At the LDA on r²SCAN+rVV10 geometries level, a polar o-phase (Pca21) Hf0.5Zr0.5O2 (111) film with 5 layers of metal ions and vacuum on both sides (polarization along the c axis, alternating Hf/Zr layers, coverage of 4 HF per 45 Å² on each surface) (remark: not checked against measurements; some molecules are loosely bound and turn easily; sensitive to the arrangement of H) shows a vacuum level on the side the polarization points toward minus that on the opposite side of -2.32 eV.

At the r²SCAN on r²SCAN+rVV10 geometries level, a polar o-phase (Pca21) ZrO2 (101) film with 12 layers of metal ions and vacuum on both sides (bulk polarization along c, pristine surfaces, named by the polarization of the unrelaxed slab) (remark: not checked against measurements; the film left that phase as it relaxed, and what it became depends on the search) shows a vacuum level on the side the polarization points toward minus that on the opposite side of -0.01 eV.